First-principles data

* CaAg₂S₂ (space group P3̄m1), under 20 GPa pressure: HSE06 ΔV/V -18.31 %
* GdSc₂ZnN (space group P4/mmm), under 5 GPa pressure: PBEsol ΔV/V -4.460 %
* Nb₅CN₄ (space group R3̄m), under 20 GPa pressure: r²SCAN ΔV/V -5.527 %
* ZrTiSn₂Se₂ (space group P4mm), under 1 GPa pressure: r²SCAN ΔV/V -1.000 %
* Ge₅Si₂ (space group R3m), under 3 GPa pressure: r²SCAN ΔV/V -3.428 %
* Hf₂Zr₃N₄ (space group P3̄m1), under 3 GPa pressure: r²SCAN ΔV/V -1.268 %
* CsRbH₂Cl₄ (space group I422), under 0.5 GPa pressure: HSE06 ΔV/V -3.807 %
* hexagonal GaTe (space group P63/mmc), at 4 GPa: r2SCAN+D3(BJ) ΔV/V -10.42 %
* TiMn₂Se₆ (space group P3̄m1), under 1 GPa pressure: r2SCAN+rVV10 ΔV/V -3.007 %
* B₆NP₄As (space group P3m1), under 5 GPa pressure: HSE06 ΔV/V -2.584 %
* Co₆Al (space group R3̄), under 6 GPa pressure: r²SCAN ΔV/V -3.047 %
* BaLaMn₂S₅ (space group P4/mmm), under 4 GPa pressure: PBEsol ΔV/V -8.215 %
* Nb₄TiC₃ (space group P6₃/mmc), under 4 GPa pressure: r²SCAN ΔV/V -1.750 %
* ScZn3AlO6 (space group R3m), at 3 GPa: r²SCAN ΔV/V -1.640 %
* Au2In2Sb (space group P3m1), at 3 GPa: r²SCAN ΔV/V -4.064 %
* W₂Pb₂S₅Se₃ (space group P3m1), under 1 GPa pressure: r2SCAN+rVV10 ΔV/V -2.687 %